crystal & symmetry & case & functional & mean transverse strain [%] \\
\hline
Hg₃Zn₂Te₅ & #119 & +1.2% uniaxial deformation along [001] & DFT-r2SCAN & -0.462 \\
AlBN2 & R3m & -1.5% uniaxial strain along [0001] & DFT-r2SCAN & 0.229 \\
MgAg₂SiSe₄ & #121 & -1.5% uniaxial deformation along [001] & DFT-HSE06 & 0.591 \\
Mg₃BN₃ (magnesium boron nitride) & #123 & -1% uniaxial deformation along [001] & DFT-r2SCAN & 0.171 \\
TiSn₃S₃Se₅ & #156 & -0.8% uniaxial deformation along [1-100] & rVV10 & 0.240 \\
TiSn₃S₆Te₂ & #156 & -3% uniaxial deformation along [11-20] & r2SCAN+D3(BJ) & 0.803 \\
stannite Cu₂HgGeS₄ & #121 & -1.5% uniaxial deformation along [110] & DFT-r2SCAN & 0.493 \\
Hf₂ZrSe₂Te₄ & #156 & +0.8% uniaxial deformation along [11-20] & r2SCAN+D3(BJ) & -0.167 \\
hcp ruthenium & #194 & +1.5% uniaxial deformation along [11-20] & DFT-r2SCAN & -0.345 \\
Na₂LiAg₃C₆ & #155 & +0.75% uniaxial deformation along [11-20] & DFT-r2SCAN & -0.274 \\
LaCuSi & #194 & -4.5% uniaxial deformation along [11-20] & DFT-r2SCAN & 1.633 \\
Sc₃Cu₂Zn & #123 & -1% uniaxial deformation along [110] & DFT-r2SCAN & 0.275 \\
Al₄AsS₃ & #139 & +1.2% uniaxial deformation along [001] & DFT-r2SCAN & -0.308 \\
Sc₃InN₄ & #139 & +2% uniaxial deformation along [001] & DFT-r2SCAN & -0.484 \\
Th2N2Se & P-3m1 & +1% uniaxial strain along [1-100] & DFT-r2SCAN & -0.312 \\
CdHg5Te6 & P3m1 & -1.6% uniaxial strain along [0001] & DFT-r2SCAN & 0.489 \\